When C substituting for O, with H added, near the a-SiO2/a-InGaZnO4 interface (1.2 Å into the amorphous SiO2 from interface 1) is calculated with DFT (r2SCAN) (remark: one site in one model; includes a wider rearrangement of the stack; an unsure charge correction; the passivant doesn't stay bonded at the defect; not checked against measurements), the binding energy (positive if bound) relative to interstitial H 4.1 Å into the amorphous SiO2 (Fermi level at mid-gap of amorphous InGaZnO4) is 0.31 eV.